Simulation summary

We ran r²SCAN on MgTiN2 [P63/mmc] and found that its net magnetic moment is 0.0 μB/atom.
When LiMn3O6 [Cm] is calculated with r²SCAN, the net magnetic moment is 0.0 μB/atom.
We ran r²SCAN on HfTe [P-6m2] and found that its net magnetic moment is 0.0 μB/atom.
We ran OFR2 on skutterudite rhodium triantimonide and found that its net magnetic moment is 0.0 μB/atom.
We ran r²SCAN on Lu2GeO5 [C2/c] and found that its net magnetic moment is 0.0 μB/atom.
When NaSrSnNbO₆ [F4̄3m] is calculated with r²SCAN, the net magnetic moment is 0.0 μB/atom.
When the lanthanum scandium indium sulfide LaSc₂₄In₇S₄₈ [R3] is calculated with r2SCANh, the net magnetic moment is 0.0 μB/atom.
We ran r²SCAN on the lithium tantalum tungsten oxide Li₈Ta₇WO₂₄ [P1] (remark: the magnetic order is undecided) and found that its net magnetic moment is 0.0 μB/atom.
When Ag2MgSnSe4 [I-4] is calculated with r²SCAN, the net magnetic moment is 0.0 μB/atom.
We ran PBEsol on the lithium iron phosphide LiFeP [P4/nmm] and found that its net magnetic moment is 0.0 μB/atom.
When the lanthanum yttrium copper oxide La₈YCu₇O₂₄ [Pm3̄m] is calculated with r2SCANh, the net magnetic moment is 0.1 μB/atom.
When rubidium ditungstate [P2₁/c] is calculated with HSE06, the net magnetic moment is 0.0 μB/atom.
We ran r2SCAN+U+rVV10 on the sodium gadolinium titanium oxide NaGdTiO₄ [Pbcm] and found that its net magnetic moment is 0.0 μB/atom.
We ran HSE06 on wulfenite (lead(II) molybdate) [I4₁/a] and found that its net magnetic moment is 0.0 μB/atom.
We ran HSE06 on the calcium thorium oxide Ca₆ThO₈ [Fm3̄m] and found that its net magnetic moment is 0.0 μB/atom.
We ran r2SCAN+rVV10 on Hf3Bi2Sb [Cmcm] and found that its net magnetic moment is 0.0 μB/atom.